Calculated properties

* polar o-phase (Pca21) Hf0.5Zr0.5O2 (111) layer between two grounded Rh (111) contacts, 6 cation planes thick, ordered alloy, fcc Rh strained to fit the film, abrupt single-domain model, polarization counted from cubic fluorite, with 1/2 O added and 1/2 H added for each outermost cation at its top interface, polarized away from the top interface, at the interface that the polarization points away from: r2SCAN+rVV10 (remark: not checked against measurements) areal density of Zr(film)–Rh(electrode) contacts 2.2 per nm², closest Zr(film)···Rh(electrode) contact 3.79 angstrom, mean contact distance between the film's zirconium and the electrode's rhodium atoms 3.79 angstrom